With HSE06, we obtain for VTe2 (P-6m2) a maximum site-projected spin moment of 1.497 Bohr magnetons.
With PBEsol, we obtain for Nb5Co (P4/mmm, no. 123) a calculated energy gap of 0.00 eV.
With PET-MAD-S 1.6+D3(BJ) (machine-learned potential), we obtain for La2SeF2Cl2 (R-3m, no. 166) (-2.4% axial strain in the [1-100] direction) (remark: without LO-TO splitting) a highest phonon wavenumber at q = 0 (without LO–TO splitting) of 327 cm⁻¹.
Calculations on NiAuSn (I4/mmm, no. 139) (-0.75% axial strain in the [100] direction) with HISS+SOC yield a calculated energy gap of 0.00 eV.
Calculations on ZnCd4S2Se3 (R3m, no. 160) ((0001)-plane biaxial strain: +2%, cell clamped out of plane) with HSE06 yield a lowest zone-center optical phonon frequency (negative if imaginary) of 28.57 cm⁻¹.
Calculations on CsAlH2 (Cmcm) with TASK yield an average electron effective mass of 0.29 m_0.
Calculations on Mg2ZrIn (C2/m, no. 12) with PBEsol yield a mean atomic volume of 20.9 Å³ per atom.
Calculations on zirconium germanate (ZrGeO4) (Cmmm, no. 65) ((010)-plane biaxial strain: +1.6%, cell clamped out of plane) with r2SCAN yield a calculated energy gap of 1.73 eV.
With PBEsol, we obtain for Na4Be4As3P (I4mm, no. 107) a polycrystalline longitudinal elastic wave velocity v_l of 5.405 km s⁻¹, a speed of sound (shear waves, polycrystal) of 3.250 km s⁻¹ and a Debye temperature from elastic wave velocities of 418.8 K.
Calculations on MgTi5Al2 (Cmmm, no. 65) with MACE-MPA-0 (machine-learned potential) yield a speed of sound (shear waves, polycrystal) of 3.377 km s⁻¹ and a Debye temperature from elastic wave velocities of 436.3 K.
With LDA, we obtain for LiZn2InO4 (I-42m) a calculated minimum direct band gap of 1.030 eV.
Calculations on Sc3RuAl3Sn2 (P-62m, no. 189) with MACE-MPA-0 (machine-learned potential) yield a mean atomic volume of 19.6 Å³ per atom.
Calculations on Sc2InN3 (Immm) (+0.8% biaxial strain in the (010) plane) with r2SCAN yield a mean atomic volume of 12.0 Å³ per atom.
Calculations on Zr3C (Immm, no. 71) with SevenNet-0 (machine-learned potential) yield a mean atomic volume of 19.6 Å³ per atom.
With HSE12s, we obtain for Mg2PdO4 (Cmmm, no. 65) a calculated energy gap of 3.93 eV.
Calculations on MgCoSb (F-43m, no. 216) with r2SCAN yield a mean atomic volume of 18.0 Å³ per atom.
With MVS, we obtain for InAlO3 (R3m, no. 160) (+1.5% axial strain in the [11-20] direction) a calculated energy gap of 3.20 eV.
Calculations on Ta2CO (P-3m1, no. 164) with SevenNet-l3i5 (machine-learned potential) yield a lowest zone-center optical phonon frequency (negative if imaginary) of 59.99 cm⁻¹.
Calculations on CsKMnF2Cl4 (I-4m2) with rMS-RPBEl (remark: doubtful) yield a reciprocal of the direction-averaged inverse hole effective mass of 2.535 m_0.
Calculations on cesium lithium sulfate (CsLiSO4) (F-43m, no. 216) (constrained to the CsLiSeO4 lattice) with r2SCAN yield a lowest zone-center optical phonon frequency (negative if imaginary) of 62.24 cm⁻¹, an average high-frequency dielectric constant of 2.143, a mean long-wavelength refractive index of 1.464 and a n_e − n_o of 0.000.
Calculations on CeTeCl (P4/nmm, no. 129) with PBEsol+U yield a net magnetic moment μ of 0.33 μB/atom.
Calculations on NaYSSe (R3m, no. 160) with PBEsol+D3(BJ)+SOC (remark: without LO-TO splitting) yield a highest phonon wavenumber at q = 0 (without LO–TO splitting) of 267 cm⁻¹.
Calculations on Cd2Ga2O5 (R3m, no. 160) with PBEsol yield a lowest zone-center optical phonon frequency (negative if imaginary) of 36.74 cm⁻¹.
Calculations on RhCu (Pm-3m, no. 221) with HSE12 (remark: without LO-TO splitting) yield a highest phonon wavenumber at q = 0 (without LO–TO splitting) of 243 cm⁻¹.